First-principles data

When Hhfac* → hfac* + H* on the Rh(100) surface (Hhfac: hexafluoroacetylacetone (enol), hfac: hexafluoroacetylacetonate) is calculated with r²SCAN+rVV10//rev-vdW-DF2 (remark: not checked against measurements), the surface reaction energy ΔE, each adsorbate in its own cell is -0.05 eV. We ran RPBE//rev-vdW-DF2 on *CCO → *C2 + *O over Ir(100) (remark: not checked against measurements) and found that its surface reaction energy ΔE, each adsorbate in its own cell is 1.27 eV. We ran r²SCAN+rVV10//rev-vdW-DF2 on CH2C(CH)NH* → CH2C(CH)N* + H* on Al/Cu-terminated θ-CuAl2(101) (remark: not checked against measurements; a pose that displaces a surface atom is lower) and found that its surface reaction energy ΔE, each adsorbate in its own cell is -0.55 eV. We ran r²SCAN+rVV10//rev-vdW-DF2 on the dissociation of adsorbed O3 into O2* and O* on Ru(10-15) bearing 2.2 trimethylenemethane per nm² (1.35 nm² cell, tmm: trimethylenemethane) (remark: not checked against measurements; an adsorbed state may be short-lived; it may split as it lands; the layer rearranges into a lower form than its reference; the layer has a lower arrangement that the search missed; the search may have missed a lower arrangement of the layer) and found that its surface reaction energy ΔE, each adsorbate in its own cell is -3.55 eV. We ran RPBE//rev-vdW-DF2 on the reaction Al(N(CH3)3)* → Al* + N(CH3)3* on Al-terminated D023-ZrAl3(110) (remark: this method puts whole depositions too far uphill) and found that its surface reaction energy ΔE, each adsorbate in its own cell is -0.18 eV. When the reaction O-H* + SiF4 → O-SiF3* + HF (first ligand exchange) on α-Al2O3(0001) hydroxylated to 15.3 bridging OH/nm² (simulation box cross-sectional area: 1.37 nm2) is calculated with rev-vdW-DF2//r²SCAN+rVV10 (remark: not checked against measurements), the reaction energy from separated reactants to separated products is -0.01 eV, the E(separated products) − E(separated reactants) at the best site found is -0.20 eV, the energy of the adsorbed products relative to the separated reactants, prior to desorption is -0.73 eV and the desorption energy of the gas-phase product is 0.72 eV. We ran HSE06-D3(BJ)//r²SCAN+rVV10 on the ligand transfer F* + AlCl(CH3)2 → Cl* + AlF(CH3)2, which hands Cl to a top Zr atom (originally bonded to 5 F and 3 O; already with 1 Cl in place of as many F) on fluorine-terminated m-ZrO2(-111) with a F surface density of 18.0 nm⁻² (periodic surface cell, 1.33 nm² in area) (remark: not checked against measurements; the ligand ends on another atom; the starting surface has a lower form; the surface is metastable, as it has a lower form) and found that its energy of the separated products relative to the most strongly bound state found is 2.01 eV. We ran optB88-vdW//rev-vdW-DF2 on the reaction SiH2SiH2* → 2 SiH2* on Ni-terminated δ-Ni2Si(100) (axes b < a < c) precovered with 2.9 PF3 per nm² (slab area 1.05 × 10⁻¹⁴ cm² per cell) (remark: not checked against measurements; the layer rearranges into a higher form than its reference, and a lower one may exist) and found that its surface reaction energy ΔE, each adsorbate in its own cell is 0.31 eV. When the surface reaction Al(CH3)F2_ads → AlF2_ads + CH3_ads on NiAl(100), Al termination is calculated with rev-vdW-DF2 (remark: this method puts whole depositions too far uphill), the surface reaction energy ΔE, each adsorbate in its own cell is 0.16 eV. When the reaction C2H5* + H* → C2H6(g) (recombinative desorption) at two top atoms that face each other across a trough (Ga-C2H5 and As-H) on otherwise clean GaAs(110) surface (slab model with a 1.35 nm² lateral cell) is calculated with RPBE//r²SCAN+rVV10 (remark: not checked against measurements), the energy change of reaction, final state = separated products is -1.17 eV, the ΔE(ads. products), pre-desorption reaction energy is -0.98 eV and the desorption energy of the gaseous product is -0.19 eV. We ran rev-vdW-DF2 on the reaction Si3H8* → SiH3SiH2SiH2* + H* on Si-terminated CoSi2(111) precovered with 2.7 Me-amd per nm² (1.49 nm² cell, Me-amd: N,N'-dimethylacetamidinate) (remark: not checked against measurements; the layer rearranges into a lower form than its reference; the layer has a lower arrangement that the search missed) and found that its surface reaction energy ΔE, each adsorbate in its own cell is -0.84 eV. When the reaction Cl* + H* → HCl(g) (recombinative desorption) at two bonded surface atoms (Al-Cl and As-H) on otherwise clean AlAs(110) (simulation box cross-sectional area: 1.36 nm2) is calculated with HSE06-D3(BJ)//r²SCAN+rVV10 (remark: not checked against measurements), the energy of reaction including desorption of the gaseous product is 1.83 eV, the ΔE to the adsorbed products (before desorption) is 1.36 eV and the desorption energy of the gas-phase product is 0.47 eV. We ran PBE0-D3(BJ) on r²SCAN+rVV10 geometries on the reaction P=O + H2 → P(H)-OH of one molecule with one P=O bond in borophosphosilicate glass (BPSG) with 3 B and 2 P atoms per 14 Si atoms (Si28B6P4O75 cell) (at one 1.46 Å bond picked for a low transition state, with the attacked P bonded to O at 1.46, O at 1.55, O at 1.57 and O at 1.57 Å, and the double bond's O to 1 P) (remark: the same calculation in r2SCAN+rVV10 missed its lab check on reaction energies; the glass is a bond-switching model) and found that its energy of reaction from the separated gas molecule and glass, negative when energetically favored is 0.99 eV. We ran RPBE//rev-vdW-DF2 on the reaction SiF2* → SiF* + F* on Si-terminated ZrSi2(021) (axes c < a < b) (remark: not checked against measurements) and found that its surface reaction energy ΔE, each adsorbate in its own cell is -0.15 eV. We ran rev-vdW-DF2 on decomposition of AlH(N(CH3)3)* into Al(N(CH3)3)* and H* on the Al termination of Ni2Al3(10-11) (remark: this method puts whole depositions too far uphill) and found that its surface reaction energy ΔE, each adsorbate in its own cell is -0.28 eV. When the reaction Hf-O + H2 → Hf-H + H-O of one molecule with one Hf-O bond in non-crystalline Hf2Si2O5N2 (at one 2.11 Å bond picked for a low product, with the attacked Hf bonded to 4 O and 2 N, and the leaving O to 3 Hf at angles of 91° and 122° to the bond) is calculated with r²SCAN on r²SCAN+rVV10 geometries (remark: the same calculation in r2SCAN+rVV10 missed its lab check on reaction energies; a learned potential made the glass; other bonds change too; the search is unsure in glasses with a metal), the energy of reaction from the separated gas molecule and glass, negative when energetically favored is -0.14 eV.